We ran r2SCAN on Ir1 Si1 Te1 (P2_1/c) and found that its shortest interatomic distance is 2.368 angstrom. We ran HSE06 on InAl3P2As2 (Cm) and found that its shortest interatomic distance is 2.361 angstrom. We ran HSE06 on Mg1 Se1 Te3 Zn3 (Cm) and found that its shortest interatomic distance is 2.508 angstrom. When Au4Ag (C2/m) is calculated with r2SCAN, the shortest interatomic distance is 2.898 angstrom. When Mo2 Nb6 Ta1 (C2/m) is calculated with r2SCAN, the shortest interatomic distance is 2.772 angstrom. We ran r2SCAN on Mg4In3Ga2 (C2/m) and found that its shortest interatomic distance is 2.739 angstrom. When Ni1 O4 V1 (C2/m) is calculated with r2SCAN, the shortest interatomic distance is 1.624 angstrom. We ran HSE06 on Ag1 Ba1 Bi1 Te3 (P2_1/m) and found that its shortest interatomic distance is 2.893 angstrom. When Hf1 Mo1 Sb4 (Cm) is calculated with r2SCAN, the shortest interatomic distance is 2.795 angstrom. We ran HSE06 on Ag2 O3 S1 (P2_1/c) and found that its shortest interatomic distance is 1.499 angstrom. We ran r2SCAN on Hf5 Mg1 N6 (C2/m) and found that its shortest interatomic distance is 2.205 angstrom. We ran HSE06 on Ag2 Ge1 Hg1 S1 Se3 (Cm) and found that its shortest interatomic distance is 2.236 angstrom.